Simulation summary

With transition-state theory on r2SCAN+rVV10, we obtain for the etch step (*O)SiF3 + CH3F(g) → *OCH3 + SiF4(g) (CH3F breaking the last Si-O back bond; once the site has reacted with 1 HF) on a-SiO2 with a surface fluorine concentration of 4.1 at./nm² (scission of the 1.61 Å bond at the Si with starting bonds Si-F 1.56, 1.57, 1.57 Å and Si-O 1.61 Å, in-plane cell area 1.45 nm²) (remark: this method missed its lab check on barriers; one patch of a glass that a learned potential made; one site of one small amorphous model; the surface is metastable, as it has a lower form) a log10(r/s⁻¹) for barrier crossing per vacant site from the gas at 1 Torr and 25 °C of -32.0, a log10(r/s⁻¹) for barrier crossing per vacant site from the gas at 1 Torr and 250 °C of -17.6, a log10(r/s⁻¹) for barrier crossing per vacant site from the gas at 1 Torr and 600 °C of -9.7, a log10 of the rate constant in s⁻¹ for reaction from the adsorbed state at 25 °C of -25.2 and a log10 of the rate constant in s⁻¹ for reaction from the adsorbed state at 250 °C of -9.8. Calculations on the etch step (*Si)SiH(OH)2 + H2O(g) → *SiH + SiH(OH)3(g) (H2O breaking the last Si-Si back bond) on Si(111) with every top Si atom bearing a single H (cell area 1.15 nm²) with transition-state theory on r2SCAN+rVV10 (remark: this method missed its lab check on barriers) yield a log10(rate/s⁻¹) per free site, from the gas at 1 Torr and 25 °C of -12.9, a log10(rate/s⁻¹) per free site, from the gas at 1 Torr and 250 °C of -6.5, a log10(rate/s⁻¹) per free site, from the gas at 1 Torr and 600 °C of -3.0, a log10 of the rate constant (s⁻¹) from the adsorbed state at 25 °C of -9.2, a log10 of the rate constant (s⁻¹) from the adsorbed state at 250 °C of -0.1 and a log10 of the rate constant (s⁻¹) from the adsorbed state at 600 °C of 4.8.